Calculated properties

- SrBi2O6 (space group P-31m): r2SCAN slope of Eg versus pressure 29.9 meV/GPa, computed dE_g/d ln V -2.20 eV, computed volume deformation potential of the minimum direct band gap -2.29 eV, bulk modulus of elasticity 73.4 GPa
- KCaAsO4 (space group Cmcm): r2SCAN slope of Eg versus pressure 49.3 meV/GPa, computed dE_g/d ln V -3.53 eV, computed volume deformation potential of the minimum direct band gap -3.22 eV, bulk modulus of elasticity 71.5 GPa
- CrXeF6 (space group P2_1/c): r2SCAN+U+rVV10 slope of Eg versus pressure -40.9 meV/GPa, computed dE_g/d ln V 0.65 eV, computed volume deformation potential of the minimum direct band gap 0.61 eV, d ln μ/d ln V of the magnetic moment μ 0.02, bulk modulus of elasticity 15.9 GPa
- C13H11N3O (space group P-1): r2SCAN+rVV10 slope of Eg versus pressure -57.8 meV/GPa, computed dE_g/d ln V 0.68 eV, computed volume deformation potential of the minimum direct band gap 0.65 eV, bulk modulus of elasticity 11.7 GPa
- C10H26Co3N4O20P4 (space group P-1): r2SCAN+U+rVV10 slope of Eg versus pressure 12.3 meV/GPa, computed dE_g/d ln V -0.43 eV, computed volume deformation potential of the minimum direct band gap -0.41 eV, d ln μ/d ln V of the magnetic moment μ 0.00, bulk modulus of elasticity 35.3 GPa
- Co2B2O5 (space group P-1): r2SCAN+U slope of Eg versus pressure -0.9 meV/GPa, computed dE_g/d ln V 0.12 eV, computed volume deformation potential of the minimum direct band gap -0.38 eV, d ln μ/d ln V of the magnetic moment μ 0.02, bulk modulus of elasticity 131 GPa
- SrYAuTe2S (space group Cmcm): r2SCAN+rVV10 slope of Eg versus pressure -48.7 meV/GPa, computed dE_g/d ln V 2.55 eV, computed volume deformation potential of the minimum direct band gap 0.95 eV, bulk modulus of elasticity 52.3 GPa
- C9H11AlO2S (space group P-1): r2SCAN+rVV10 slope of Eg versus pressure -186 meV/GPa, computed dE_g/d ln V 1.72 eV, computed volume deformation potential of the minimum direct band gap 1.72 eV, bulk modulus of elasticity 9.2 GPa